Relaxed structures from a DFT study of these cases:
- pentakis(dimethylamido)tantalum adsorbed on bare cubic TaN(100), distorted
- the reaction Ta(NMe2)5 → Ta(NMe2)4* + NMe2* (Ta(NMe2)5 = pentakis(dimethylamido)tantalum) on bare cubic TaN(100), distorted

They can include metastable forms and reference structures, such as a clean host or a free molecule. Learned potentials proposed many of the starting structures, and made any amorphous part.

A slab (C10H30N53Ta49), relaxed in r2SCAN+rVV10 with the first 32 atoms held:
142
Lattice="12.4087 0 0 0 12.4087 0 0 0 27.5" pbc="T T F"
N 0 0 6
N 3.102 0 6
N 6.204 0 6
N 9.306 0 6
Ta 1.551 1.551 6
Ta 4.653 1.551 6
Ta 7.755 1.551 6
Ta 10.858 1.551 6
N 0 3.102 6
N 3.102 3.102 6
N 6.204 3.102 6
N 9.306 3.102 6
Ta 1.551 4.653 6
Ta 4.653 4.653 6
Ta 7.755 4.653 6
Ta 10.858 4.653 6
N 0 6.204 6
N 3.102 6.204 6
N 6.204 6.204 6
N 9.306 6.204 6
Ta 1.551 7.755 6
Ta 4.653 7.755 6
Ta 7.755 7.755 6
Ta 10.858 7.755 6
N 0 9.306 6
N 3.102 9.306 6
N 6.204 9.306 6
N 9.306 9.306 6
Ta 1.551 10.858 6
Ta 4.653 10.858 6
Ta 7.755 10.858 6
Ta 10.858 10.858 6
N 4.64 1.382 8.145
N 10.826 1.36 8.128
N 1.595 1.732 8.088
N 7.823 1.702 8.092
N 1.588 4.476 8.09
N 7.807 4.489 8.109
N 10.827 4.846 8.133
Ta 2.922 6.194 8.147
Ta 9.124 6.226 8.146
N 4.631 7.557 8.119
N 10.836 7.593 8.133
N 1.586 7.91 8.104
N 7.773 7.921 8.102
N 1.592 10.701 8.107
N 7.753 10.691 8.103
N 4.632 11.042 8.119
N 10.863 11.033 8.134
Ta 0.142 0.006 8.189
Ta 2.924 0.008 8.157
Ta 6.336 0.027 8.2
Ta 3.316 3.096 8.159
Ta 9.492 3.105 8.152
Ta 12.328 3.104 8.203
N 4.64 4.811 8.167
Ta 0.128 6.204 8.191
Ta 6.328 6.173 8.213
Ta 3.263 9.3 8.152
Ta 6.107 9.295 8.205
Ta 9.451 9.323 8.158
Ta 12.33 9.309 8.223
Ta 9.14 12.365 8.153
Ta 6.117 3.091 8.25
Ta 1.422 1.619 10.204
Ta 7.633 1.649 10.242
Ta 10.997 1.653 10.236
Ta 7.635 4.547 10.241
Ta 10.997 4.548 10.239
Ta 1.428 4.581 10.207
N 3.092 6.203 10.244
Ta 7.647 7.844 10.22
Ta 1.421 7.861 10.221
Ta 4.762 7.856 10.22
Ta 10.973 7.856 10.24
Ta 4.77 10.733 10.226
Ta 7.651 10.725 10.215
Ta 10.969 10.746 10.24
Ta 1.423 10.756 10.227
N 3.093 0.001 10.271
N 9.281 0 10.273
N 9.281 6.19 10.276
Ta 4.747 1.626 10.405
N 3.083 3.102 10.365
N 9.348 3.102 10.406
Ta 4.754 4.57 10.427
N 3.11 9.302 10.449
N 6.198 12.368 10.449
N 6.197 6.221 10.507
N 12.38 6.216 10.541
N 9.323 9.294 10.477
N 12.378 12.393 10.541
N 0.011 3.098 10.949
N 6.208 9.293 10.941
N 12.404 9.305 10.96
N 6.331 3.074 11.315
H 7.532 0.81 12.247
H 2.217 5.408 12.349
H 2.424 2.047 12.47
H 8.487 4.353 12.543
H 3.852 6.977 12.495
N 4.451 1.385 12.602
H 9.048 1.746 12.618
H 4.496 11.664 12.611
N 4.253 4.899 12.687
H 8.271 6.121 12.746
H 2.498 3.699 12.81
H 2.619 0.359 12.934
H 5.557 6.567 12.869
H 6.047 0.012 13.008
C 8.151 1.261 13.043
C 3.05 1.362 13.049
C 2.823 4.716 12.967
C 4.977 0.117 13.127
C 4.523 6.3 13.055
Ta 5.802 3.346 13.307
C 8.233 5.149 13.261
H 8.514 0.374 13.587
N 7.367 2.138 13.861
N 6.953 4.903 13.883
H 2.577 4.991 13.997
H 9.055 5.148 13.994
H 2.96 1.657 14.102
H 4.298 6.477 14.114
H 4.727 12.404 14.183
H 6.886 6.821 14.776
H 9.061 2.859 14.904
C 6.821 5.756 15.045
C 8.09 2.381 15.1
N 4.968 2.982 15.151
H 3.984 4.842 15.335
H 5.855 1.121 15.551
H 8.298 1.441 15.63
H 5.877 5.592 15.557
H 7.516 3.028 15.76
C 4.062 3.882 15.838
H 7.633 5.557 15.761
H 3.046 3.463 15.924
C 5.11 1.792 15.968
H 4.161 1.242 16.066
H 4.413 4.074 16.863
H 5.418 2.064 16.989

A slab (C10H30N53Ta49), relaxed in r2SCAN+rVV10 with the first 32 atoms held:
142
Lattice="12.4087 0 0 0 12.4087 0 0 0 27.5" pbc="T T F"
N 0 0 6
N 3.102 0 6
N 6.204 0 6
N 9.306 0 6
Ta 1.551 1.551 6
Ta 4.653 1.551 6
Ta 7.755 1.551 6
Ta 10.858 1.551 6
N 0 3.102 6
N 3.102 3.102 6
N 6.204 3.102 6
N 9.306 3.102 6
Ta 1.551 4.653 6
Ta 4.653 4.653 6
Ta 7.755 4.653 6
Ta 10.858 4.653 6
N 0 6.204 6
N 3.102 6.204 6
N 6.204 6.204 6
N 9.306 6.204 6
Ta 1.551 7.755 6
Ta 4.653 7.755 6
Ta 7.755 7.755 6
Ta 10.858 7.755 6
N 0 9.306 6
N 3.102 9.306 6
N 6.204 9.306 6
N 9.306 9.306 6
Ta 1.551 10.858 6
Ta 4.653 10.858 6
Ta 7.755 10.858 6
Ta 10.858 10.858 6
N 4.605 1.358 8.091
N 10.828 1.386 8.118
N 1.598 1.739 8.077
N 7.778 1.699 8.139
Ta 9.44 3.121 8.109
N 1.604 4.469 8.104
N 7.75 4.48 8.14
N 4.605 4.831 8.095
N 10.844 4.839 8.137
Ta 9.149 6.195 8.104
N 4.603 7.559 8.092
N 10.855 7.609 8.091
N 1.566 7.948 8.093
N 7.76 7.924 8.145
Ta 9.446 9.328 8.143
N 1.585 10.678 8.137
N 7.731 10.672 8.141
N 4.6 11.035 8.095
Ta 2.871 12.399 8.144
Ta 9.173 12.36 8.109
Ta 3.317 3.096 8.164
Ta 6.055 3.091 8.199
Ta 12.32 3.111 8.21
Ta 0.158 6.214 8.201
Ta 2.868 6.216 8.153
Ta 6.284 6.204 8.223
Ta 3.281 9.299 8.179
Ta 6.04 9.294 8.202
N 10.868 11.01 8.177
Ta 0.147 12.386 8.216
Ta 6.282 12.404 8.225
Ta 12.348 9.334 8.307
Ta 7.622 1.439 10.231
Ta 4.776 1.491 10.21
Ta 1.427 1.656 10.194
Ta 10.971 1.697 10.211
Ta 1.415 4.528 10.229
Ta 10.987 4.521 10.233
Ta 4.784 4.715 10.214
Ta 7.636 4.766 10.233
Ta 7.609 7.642 10.243
Ta 4.771 7.682 10.214
Ta 10.927 7.84 10.2
Ta 4.773 10.925 10.213
Ta 7.613 10.965 10.23
N 3.076 0 10.278
N 9.287 -0.001 10.32
N 3.09 6.168 10.289
N 9.297 6.207 10.318
N 3.146 3.097 10.377
N 9.299 3.106 10.352
Ta 1.489 7.779 10.391
N 3.141 9.313 10.36
N 9.278 9.304 10.357
Ta 1.413 10.799 10.424
Ta 10.949 10.774 10.418
N 12.345 0.062 10.462
N 12.363 6.168 10.475
N 6.248 3.097 10.559
N 6.233 9.302 10.566
N 6.165 0.007 10.906
N 6.179 6.194 10.916
N 12.395 3.09 10.983
N 12.336 9.104 11.237
H 10.982 7.016 12.245
H 0.971 0.908 12.453
H 3.857 8.189 12.489
H 2.726 0.68 12.646
H 1.666 5.372 12.646
N 1.835 7.5 12.571
N 1.628 11.282 12.614
H 10.015 0.695 12.71
H 3.747 11.081 12.678
H 3.675 6.443 12.783
H 9.384 7.663 12.773
N 10.719 11.11 12.755
H 8.622 11.357 12.818
C 1.74 0.302 12.943
H 9.153 9.664 12.865
H 11.765 0.545 12.95
H 0.171 6.256 13.007
C 3.235 7.431 12.989
C 1.246 6.297 13.126
C 10.393 7.364 13.104
H 2.83 9.62 13.116
Ta 12.365 9.812 13.095
C 10.808 0.104 13.191
C 2.847 10.696 13.195
C 9.384 10.665 13.211
H 10.258 6.449 13.7
N 11.097 8.387 13.832
H 1.637 0.479 14.018
H 3.348 7.61 14.069
H 1.486 6.173 14.193
H 10.649 0.174 14.274
H 9.32 10.704 14.304
H 2.946 10.969 14.25
N 0.699 9.836 14.986
H 1.18 7.822 15.224
H 9.485 8.427 15.194
C 10.582 8.369 15.197
H 0.22 11.878 15.177
H 10.85 7.431 15.703
C 0.677 11.065 15.745
C 1.261 8.762 15.764
H 10.969 9.203 15.776
H 2.324 8.941 15.992
H 1.682 11.393 16.055
H 0.744 8.652 16.73
H 0.086 10.944 16.668

A slab (C10H30N53Ta49), relaxed in r2SCAN+rVV10 with the first 32 atoms held:
142
Lattice="12.4087 0 0 0 12.4087 0 0 0 27.5" pbc="T T F"
N 0 0 6
N 3.102 0 6
N 6.204 0 6
N 9.306 0 6
Ta 1.551 1.551 6
Ta 4.653 1.551 6
Ta 7.755 1.551 6
Ta 10.858 1.551 6
N 0 3.102 6
N 3.102 3.102 6
N 6.204 3.102 6
N 9.306 3.102 6
Ta 1.551 4.653 6
Ta 4.653 4.653 6
Ta 7.755 4.653 6
Ta 10.858 4.653 6
N 0 6.204 6
N 3.102 6.204 6
N 6.204 6.204 6
N 9.306 6.204 6
Ta 1.551 7.755 6
Ta 4.653 7.755 6
Ta 7.755 7.755 6
Ta 10.858 7.755 6
N 0 9.306 6
N 3.102 9.306 6
N 6.204 9.306 6
N 9.306 9.306 6
Ta 1.551 10.858 6
Ta 4.653 10.858 6
Ta 7.755 10.858 6
Ta 10.858 10.858 6
Ta 9.174 0.054 8.108
N 4.612 1.388 8.092
N 1.588 1.749 8.105
Ta 9.425 3.058 8.119
N 1.599 4.467 8.092
N 7.783 4.511 8.134
N 10.811 4.802 8.112
N 4.608 4.851 8.095
Ta 9.171 6.265 8.102
N 4.617 7.58 8.095
N 7.724 7.951 8.128
Ta 3.309 9.307 8.136
Ta 9.456 9.267 8.128
N 1.601 10.683 8.124
N 7.792 10.713 8.136
N 10.841 10.998 8.136
N 4.586 11.06 8.101
Ta 2.883 0.024 8.153
Ta 6.282 0.008 8.225
N 10.876 1.374 8.152
N 7.722 1.733 8.15
Ta 3.31 3.117 8.162
Ta 6.051 3.128 8.205
Ta 12.317 3.092 8.225
Ta 0.148 6.209 8.188
Ta 2.879 6.206 8.163
Ta 6.285 6.213 8.226
N 10.888 7.596 8.185
N 1.591 7.907 8.195
Ta 6.054 9.335 8.188
Ta 0.149 12.401 8.214
Ta 12.354 9.263 8.293
Ta 7.623 1.436 10.245
Ta 4.77 1.489 10.217
Ta 1.44 1.647 10.226
Ta 10.987 4.536 10.206
Ta 1.438 4.557 10.209
Ta 4.772 4.722 10.219
Ta 7.621 4.765 10.227
Ta 7.622 7.647 10.224
Ta 4.782 7.67 10.205
N 3.158 9.323 10.239
Ta 4.774 10.968 10.207
Ta 7.604 10.984 10.236
N 9.296 0.002 10.319
Ta 10.99 1.683 10.251
N 3.076 6.217 10.317
N 9.297 6.206 10.267
N 9.279 9.309 10.32
Ta 10.956 10.73 10.265
Ta 1.392 10.79 10.251
N 3.146 3.107 10.391
N 9.312 3.112 10.352
Ta 10.948 7.843 10.439
N 3.058 12.398 10.355
N 12.369 0.033 10.534
N 0.007 6.203 10.492
Ta 1.412 7.975 10.489
N 6.223 9.32 10.534
N 6.243 3.107 10.558
N 6.177 0.015 10.947
N 0.021 3.109 10.936
N 6.173 6.191 10.923
N 12.338 9.407 11.394
H 3.511 9.907 12.384
H 11.303 11.547 12.398
H 8.32 7.439 12.517
H 11.234 5.523 12.616
H 9.46 5.622 12.557
N 10.441 7.499 12.631
N 1.997 8.439 12.644
H 1.881 10.593 12.647
H 9.544 11.132 12.589
H 3.998 7.778 12.743
H 9.002 9.069 12.77
H 0.97 5.634 12.943
H 2.812 6.487 12.876
C 2.565 9.77 12.92
C 10.365 6.072 12.981
C 9.127 8.022 13.016
C 10.52 11.236 13.103
C 3.008 7.512 13.166
Ta 12.288 8.629 13.431
N 10.901 10.061 13.828
H 10.404 12.116 13.758
C 0.753 5.625 14.015
H 2.758 9.896 13.985
H 10.32 5.935 14.063
H 8.941 7.867 14.086
H 0.066 4.787 14.196
H 3.114 7.58 14.252
N 0.187 6.884 14.452
H 1.684 5.396 14.555
H 0.057 11.476 14.729
H 9.103 10.126 14.923
N 0.74 9.508 15.097
C 10.184 10.014 15.087
H 1.724 11.367 15.298
C 0.717 10.93 15.397
H 10.34 9.066 15.605
H 11.239 6 15.825
C 12.079 6.709 15.801
H 1.831 7.856 15.829
H 10.498 10.821 15.763
C 1.683 8.912 16.028
H 2.666 9.409 15.986
H 11.746 7.655 16.226
H 0.404 11.118 16.435
H 0.44 6.299 16.469
H 1.332 9.026 17.065

A slab (C10H30N53Ta49), relaxed in r2SCAN+rVV10 with the first 32 atoms held:
142
Lattice="12.4087 0 0 0 12.4087 0 0 0 27.5" pbc="T T F"
N 0 0 6
N 3.102 0 6
N 6.204 0 6
N 9.306 0 6
Ta 1.551 1.551 6
Ta 4.653 1.551 6
Ta 7.755 1.551 6
Ta 10.858 1.551 6
N 0 3.102 6
N 3.102 3.102 6
N 6.204 3.102 6
N 9.306 3.102 6
Ta 1.551 4.653 6
Ta 4.653 4.653 6
Ta 7.755 4.653 6
Ta 10.858 4.653 6
N 0 6.204 6
N 3.102 6.204 6
N 6.204 6.204 6
N 9.306 6.204 6
Ta 1.551 7.755 6
Ta 4.653 7.755 6
Ta 7.755 7.755 6
Ta 10.858 7.755 6
N 0 9.306 6
N 3.102 9.306 6
N 6.204 9.306 6
N 9.306 9.306 6
Ta 1.551 10.858 6
Ta 4.653 10.858 6
Ta 7.755 10.858 6
Ta 10.858 10.858 6
Ta 9.172 0.01 8.11
N 4.605 1.36 8.094
N 10.859 1.368 8.147
N 1.598 1.722 8.096
N 7.763 1.725 8.141
Ta 9.454 3.082 8.112
N 1.597 4.447 8.091
N 7.766 4.507 8.135
N 4.614 4.829 8.109
N 10.842 4.814 8.139
Ta 9.166 6.232 8.123
N 4.59 7.578 8.113
N 10.877 7.569 8.137
N 1.597 7.933 8.101
Ta 9.433 9.263 8.116
N 1.583 10.662 8.094
N 7.775 10.686 8.13
N 4.612 11.045 8.102
N 10.837 11.004 8.145
Ta 6.293 0.005 8.222
Ta 3.33 3.1 8.156
Ta 6.049 3.113 8.205
Ta 12.323 3.092 8.225
Ta 0.157 6.191 8.196
Ta 2.895 6.189 8.169
N 7.736 7.906 8.15
Ta 3.315 9.321 8.154
Ta 6.051 9.291 8.2
Ta 12.322 9.298 8.234
Ta 0.147 12.398 8.2
Ta 2.888 12.392 8.161
Ta 6.267 6.206 8.265
Ta 7.632 1.426 10.24
Ta 4.776 1.472 10.217
Ta 1.423 1.608 10.216
Ta 10.982 1.656 10.238
Ta 11 4.526 10.236
Ta 1.435 4.575 10.213
Ta 7.622 4.778 10.241
Ta 4.793 7.629 10.238
Ta 1.419 7.825 10.221
Ta 10.979 7.861 10.23
Ta 10.98 10.742 10.237
Ta 1.43 10.792 10.214
Ta 4.775 10.985 10.217
Ta 7.624 10.987 10.228
N 3.12 3.09 10.299
N 9.321 3.104 10.319
N 9.318 6.196 10.328
N 3.13 9.303 10.306
N 9.306 9.306 10.332
N 3.061 0.003 10.381
Ta 4.778 4.742 10.412
N 3.059 6.206 10.352
Ta 7.641 7.642 10.393
N 9.301 12.404 10.353
N 6.266 3.088 10.505
N 6.217 9.328 10.484
N 12.374 6.199 10.558
N 12.367 12.399 10.567
N 0.028 3.087 10.916
N 0.031 9.306 10.9
N 6.196 0.007 10.96
N 6.242 6.181 11.277
H 4.799 8.552 12.351
H 4.064 2.427 12.544
H 8.664 4.541 12.468
H 2.436 4.111 12.568
N 4.528 4.504 12.663
N 7.828 7.704 12.688
H 3.121 7.995 12.685
H 9.914 8.073 12.703
H 8.244 9.78 12.717
H 2.87 5.819 12.822
H 9.482 6.364 12.845
H 5.772 2.804 12.891
H 8.125 2.921 12.933
C 4.751 3.118 13.078
C 3.152 4.799 13.065
C 9.187 7.367 13.144
C 4.094 8.244 13.142
H 6.555 9.381 13.055
C 7.58 9.057 13.22
C 8.331 3.933 13.321
Ta 6.282 6.191 13.405
H 3.945 9.169 13.725
N 4.63 7.181 13.946
H 9.201 3.863 13.996
N 7.19 4.508 13.987
H 4.522 2.98 14.142
H 3.007 4.631 14.14
H 9.275 7.468 14.227
H 7.802 9.101 14.288
H 2.774 6.741 14.843
H 6.645 2.696 14.914
C 3.809 6.97 15.12
C 6.863 3.739 15.171
N 6.914 6.836 15.309
H 8.611 5.583 15.51
H 5.739 8.594 15.457
H 5.996 4.161 15.681
H 4.2 6.148 15.72
H 3.781 7.869 15.748
H 7.701 3.728 15.878
C 6.447 8.009 16.036
C 8.062 6.344 16.057
H 8.766 7.157 16.29
H 7.282 8.673 16.306
H 7.753 5.924 17.027
H 5.969 7.721 16.985

A slab (C10H30N53Ta49), relaxed in r2SCAN+rVV10 with the first 32 atoms held:
142
Lattice="12.4087 0 0 0 12.4087 0 0 0 27.5" pbc="T T F"
N 0 0 6
N 3.102 0 6
N 6.204 0 6
N 9.306 0 6
Ta 1.551 1.551 6
Ta 4.653 1.551 6
Ta 7.755 1.551 6
Ta 10.858 1.551 6
N 0 3.102 6
N 3.102 3.102 6
N 6.204 3.102 6
N 9.306 3.102 6
Ta 1.551 4.653 6
Ta 4.653 4.653 6
Ta 7.755 4.653 6
Ta 10.858 4.653 6
N 0 6.204 6
N 3.102 6.204 6
N 6.204 6.204 6
N 9.306 6.204 6
Ta 1.551 7.755 6
Ta 4.653 7.755 6
Ta 7.755 7.755 6
Ta 10.858 7.755 6
N 0 9.306 6
N 3.102 9.306 6
N 6.204 9.306 6
N 9.306 9.306 6
Ta 1.551 10.858 6
Ta 4.653 10.858 6
Ta 7.755 10.858 6
Ta 10.858 10.858 6
Ta 9.176 0.039 8.11
N 4.607 1.36 8.105
N 10.877 1.375 8.143
N 1.58 1.719 8.097
Ta 9.443 3.076 8.113
N 1.605 4.454 8.1
N 7.768 4.514 8.129
N 4.602 4.83 8.093
N 10.834 4.815 8.145
Ta 9.167 6.245 8.13
N 4.612 7.574 8.119
N 10.889 7.571 8.13
N 1.595 7.937 8.095
Ta 9.43 9.248 8.108
N 1.607 10.66 8.094
N 7.785 10.705 8.119
N 4.611 11.044 8.085
N 10.821 11.002 8.134
Ta 6.294 0.017 8.22
N 7.749 1.74 8.151
Ta 3.311 3.08 8.151
Ta 6.045 3.108 8.199
Ta 12.32 3.101 8.232
Ta 0.157 6.188 8.192
Ta 2.894 6.199 8.166
N 7.732 7.909 8.191
Ta 3.333 9.3 8.157
Ta 6.054 9.282 8.214
Ta 12.33 9.304 8.221
Ta 0.148 12.386 8.197
Ta 2.891 12.4 8.164
Ta 6.271 6.244 8.271
Ta 4.774 1.443 10.226
Ta 7.619 1.428 10.248
Ta 1.425 1.612 10.215
Ta 10.974 1.664 10.236
Ta 10.989 4.539 10.239
Ta 1.419 4.56 10.217
Ta 4.79 4.741 10.236
Ta 7.645 4.769 10.24
Ta 1.422 7.833 10.218
Ta 10.989 7.87 10.225
Ta 10.994 10.747 10.227
Ta 1.426 10.785 10.215
Ta 4.771 10.958 10.202
Ta 7.63 10.992 10.212
N 3.125 3.101 10.319
N 9.307 3.107 10.331
N 3.057 6.195 10.325
N 9.321 6.201 10.337
N 3.129 9.304 10.301
N 9.317 9.313 10.283
N 9.302 0.005 10.35
Ta 4.776 7.659 10.413
N 3.058 12.407 10.383
N 6.238 3.079 10.509
Ta 7.646 7.652 10.45
N 6.246 9.34 10.482
N 12.378 6.196 10.55
N 12.368 12.404 10.557
N 0.023 3.092 10.916
N 0.03 9.32 10.93
N 6.188 -0.001 10.957
N 6.202 6.042 11.312
H 3.933 4.835 12.234
H 8.481 10.079 12.385
H 10.137 8.383 12.5
H 2.364 7.9 12.582
N 4.495 7.884 12.609
H 5.234 9.882 12.564
H 4.767 3.286 12.678
H 7.384 3.743 12.674
N 8.054 8.019 12.727
H 9.69 6.661 12.756
H 9.146 3.89 12.891
H 3.072 6.309 12.897
H 3.512 9.743 12.923
C 9.456 7.686 13.025
C 4.322 4.22 13.063
C 3.205 7.366 13.081
C 4.493 9.276 13.088
C 7.917 9.439 13.086
H 6.884 9.758 13.116
Ta 6.464 6.516 13.332
C 8.172 3.998 13.392
H 3.4 3.929 13.594
N 5.224 4.977 13.877
N 7.985 5.329 13.931
H 3.067 7.56 14.148
H 9.676 7.836 14.089
H 8.361 9.638 14.065
H 8.136 3.234 14.183
H 4.718 9.329 14.16
H 9.912 5.37 14.806
H 5.845 3.258 14.942
C 5.426 4.258 15.126
C 8.853 5.488 15.078
N 6.098 7.374 15.163
H 7.98 8.305 15.397
H 4.211 6.525 15.523
H 8.729 6.458 15.55
H 4.475 4.112 15.657
H 8.63 4.718 15.832
H 6.105 4.802 15.779
C 7.004 8.255 15.873
H 6.614 9.283 15.944
C 4.888 7.255 15.956
H 4.356 8.215 16.047
H 7.157 7.899 16.903
H 5.134 6.939 16.981

A slab (C10H30N53Ta49), relaxed in r2SCAN+rVV10 with the first 32 atoms held:
142
Lattice="12.4087 0 0 0 12.4087 0 0 0 27.5" pbc="T T F"
N 0 0 6
N 3.102 0 6
N 6.204 0 6
N 9.306 0 6
Ta 1.551 1.551 6
Ta 4.653 1.551 6
Ta 7.755 1.551 6
Ta 10.858 1.551 6
N 0 3.102 6
N 3.102 3.102 6
N 6.204 3.102 6
N 9.306 3.102 6
Ta 1.551 4.653 6
Ta 4.653 4.653 6
Ta 7.755 4.653 6
Ta 10.858 4.653 6
N 0 6.204 6
N 3.102 6.204 6
N 6.204 6.204 6
N 9.306 6.204 6
Ta 1.551 7.755 6
Ta 4.653 7.755 6
Ta 7.755 7.755 6
Ta 10.858 7.755 6
N 0 9.306 6
N 3.102 9.306 6
N 6.204 9.306 6
N 9.306 9.306 6
Ta 1.551 10.858 6
Ta 4.653 10.858 6
Ta 7.755 10.858 6
Ta 10.858 10.858 6
Ta 9.14 0.043 8.085
N 4.607 1.397 8.104
N 10.872 1.371 8.095
N 1.561 1.735 8.085
Ta 3.305 3.13 8.126
Ta 9.443 3.082 8.126
N 7.819 4.562 8.131
N 4.626 4.838 8.091
N 10.83 4.827 8.103
Ta 0.192 6.199 8.145
Ta 9.25 6.352 8.142
N 4.633 7.57 8.092
N 1.594 7.909 8.148
N 7.647 7.91 8.12
Ta 9.39 9.166 8.128
Ta 3.297 9.307 8.148
N 7.775 10.696 8.133
N 10.816 10.924 8.053
N 4.593 11.065 8.088
Ta 2.869 12.398 8.147
Ta 6.276 0.011 8.225
N 7.743 1.743 8.153
Ta 6.064 3.124 8.186
N 1.576 4.458 8.182
Ta 2.886 6.171 8.16
N 10.97 7.64 8.206
Ta 6.024 9.325 8.204
N 1.596 10.68 8.161
Ta 0.154 12.364 8.187
Ta 12.322 3.129 8.277
Ta 6.279 6.203 8.26
Ta 12.395 9.279 8.401
Ta 7.599 1.441 10.249
Ta 1.434 1.531 10.184
Ta 4.767 1.462 10.211
Ta 10.867 1.669 10.196
Ta 10.953 4.573 10.192
Ta 4.823 4.726 10.209
Ta 7.663 4.76 10.233
Ta 7.677 7.64 10.239
Ta 4.801 7.68 10.217
Ta 4.741 10.948 10.198
Ta 10.783 10.88 10.189
Ta 7.588 10.973 10.237
N 3.19 3.058 10.269
N 3.149 6.115 10.323
N 3.169 9.336 10.307
N 9.254 9.304 10.317
N 3.053 12.402 10.334
N 9.25 0.032 10.374
N 12.326 0.038 10.438
N 9.27 3.116 10.384
N 0.021 6.114 10.422
N 9.352 6.212 10.361
N 6.245 3.1 10.544
Ta 1.49 4.413 10.493
Ta 1.563 7.775 10.467
N 6.233 9.317 10.536
Ta 1.342 10.691 10.504
Ta 11.072 7.933 10.552
N 12.326 3.01 10.725
N 6.22 6.201 10.926
N 6.161 0 10.951
N 11.789 9.988 11.566
H 4.123 8.57 12.337
N 1.79 4.046 12.503
H 3.802 4.702 12.524
N 2.175 7.805 12.678
H 3.632 10.313 12.663
N 1.602 10.912 12.679
H 11.605 5.796 12.842
H 4.054 6.852 12.841
N 10.884 7.786 12.751
Ta 0.418 9.006 12.811
H 1.316 0.585 12.928
H 8.779 7.997 12.948
H 9.848 5.96 13.03
C 3.607 7.844 12.973
H 9.682 9.522 12.977
H 12.239 12.028 13.023
H 3.563 3.028 13.067
H 12.279 3.385 13.063
C 3.119 4.037 13.074
H 1.494 5.841 13.121
H 3.364 12.006 13.088
C 2.967 10.989 13.199
C 10.817 6.415 13.273
C 9.708 8.482 13.296
C 0.887 12.038 13.283
C 0.861 3.532 13.493
C 1.573 6.82 13.589
H 1.198 2.571 13.906
H 0.55 7.108 13.898
H 3.805 8.159 14.006
H 3.118 4.394 14.113
H 0.771 4.224 14.348
H 3 10.726 14.265
H 10.927 6.405 14.367
H 9.708 8.435 14.391
H 0.993 12.017 14.374
H 2.133 6.762 14.526
H 10.947 10.468 14.625
N 0.311 9.351 14.866
C 11.623 10.124 15.411
H 2.18 8.62 15.503
C 1.275 9.078 15.904
H 11.986 11.02 15.941
H 11.027 9.548 16.137
H 1.582 10.003 16.421
H 0.877 8.404 16.683

A slab (C10H30N53Ta49), relaxed in r2SCAN+rVV10 with the first 32 atoms held:
142
Lattice="12.4087 0 0 0 12.4087 0 0 0 27.5" pbc="T T F"
N 0 0 6
N 3.102 0 6
N 6.204 0 6
N 9.306 0 6
Ta 1.551 1.551 6
Ta 4.653 1.551 6
Ta 7.755 1.551 6
Ta 10.858 1.551 6
N 0 3.102 6
N 3.102 3.102 6
N 6.204 3.102 6
N 9.306 3.102 6
Ta 1.551 4.653 6
Ta 4.653 4.653 6
Ta 7.755 4.653 6
Ta 10.858 4.653 6
N 0 6.204 6
N 3.102 6.204 6
N 6.204 6.204 6
N 9.306 6.204 6
Ta 1.551 7.755 6
Ta 4.653 7.755 6
Ta 7.755 7.755 6
Ta 10.858 7.755 6
N 0 9.306 6
N 3.102 9.306 6
N 6.204 9.306 6
N 9.306 9.306 6
Ta 1.551 10.858 6
Ta 4.653 10.858 6
Ta 7.755 10.858 6
Ta 10.858 10.858 6
N 4.597 1.393 8.108
N 10.836 1.358 8.101
N 1.555 1.74 8.081
Ta 3.284 3.126 8.146
Ta 9.456 3.097 8.121
N 7.81 4.554 8.134
N 4.643 4.815 8.088
N 10.827 4.841 8.114
Ta 2.904 6.118 8.108
Ta 0.179 6.186 8.128
Ta 9.241 6.354 8.142
N 4.606 7.557 8.094
N 1.591 7.902 8.058
N 7.635 7.912 8.119
Ta 9.387 9.171 8.149
N 7.74 10.667 8.119
N 10.831 10.902 8.132
N 4.579 11.06 8.097
Ta 9.133 12.387 8.092
Ta 6.268 0.011 8.215
N 7.772 1.724 8.153
Ta 6.066 3.104 8.193
N 1.555 4.447 8.21
N 10.97 7.654 8.174
Ta 3.291 9.308 8.154
Ta 6.004 9.311 8.199
N 1.581 10.688 8.206
Ta 0.144 12.367 8.169
Ta 2.867 12.398 8.154
Ta 12.309 3.133 8.281
Ta 6.277 6.203 8.253
Ta 12.353 9.316 8.42
Ta 1.494 1.501 10.17
Ta 4.755 1.466 10.218
Ta 7.584 1.451 10.239
Ta 10.891 1.679 10.187
Ta 10.962 4.555 10.209
Ta 4.801 4.715 10.206
Ta 7.655 4.762 10.227
Ta 1.572 7.683 10.205
Ta 4.788 7.693 10.219
Ta 7.661 7.654 10.221
Ta 4.741 10.949 10.212
Ta 7.585 10.975 10.207
N 9.232 0.054 10.294
N 3.159 3.071 10.331
N 3.12 6.141 10.323
N 3.15 9.294 10.342
N 9.203 9.288 10.312
N 12.381 0.018 10.414
N 9.276 3.112 10.375
N 12.396 6.144 10.366
N 9.33 6.214 10.358
Ta 10.85 10.837 10.449
N 3.046 12.378 10.371
Ta 11.003 7.945 10.541
N 6.215 9.312 10.545
N 6.233 3.104 10.557
Ta 1.482 4.512 10.558
Ta 1.329 10.617 10.568
N 0.002 3.013 10.71
N 6.157 0.01 10.95
N 6.195 6.209 10.89
N 0.599 8.635 11.572
H 8.616 10.139 12.509
H 10.079 0.929 12.619
N 1.642 4.534 12.572
N 10.419 11.247 12.605
H 3.186 5.972 12.669
N 10.832 7.765 12.74
H 1.141 0.429 12.765
H 11.778 0.442 12.823
H 8.796 8.367 12.788
Ta 11.951 9.696 12.81
N 1.543 10.749 12.765
H 8.408 11.876 12.822
H 0.101 3.174 13.039
H 11.102 5.676 12.976
H 0.192 6.613 12.996
H 2.554 8.901 13.037
H 3.609 10.326 13.018
C 9.034 10.998 13.033
C 10.758 0.183 13.078
H 9.08 6.679 13.21
C 2.684 5.241 13.3
C 11.561 6.622 13.311
C 9.48 7.696 13.307
C 2.63 9.941 13.347
C 1.707 12.094 13.331
H 2.76 12.398 13.29
C 0.942 3.678 13.512
H 3.44 4.54 13.69
H 1.617 2.912 13.928
H 8.958 10.795 14.107
H 10.637 0.283 14.162
H 2.262 5.768 14.169
H 0.565 4.263 14.364
H 11.503 6.639 14.406
H 9.488 7.966 14.372
H 2.606 9.997 14.441
H 1.372 12.129 14.377
H 0.867 8.306 14.755
N 11.805 9.825 14.861
C 0.302 8.885 15.497
H 10.372 11.243 15.455
C 11.084 10.543 15.882
H 12.173 8.162 16.13
H 1.039 9.393 16.139
H 10.523 9.858 16.538
H 11.763 11.116 16.535
